First-principles data

We ran r²SCAN on Hf₂BaKO₆ (Fm-3m) (remark: doubtful) and found that its average nearest-neighbor distance is 2.255 angstrom and its a-axis lattice constant is 8.330 angstrom.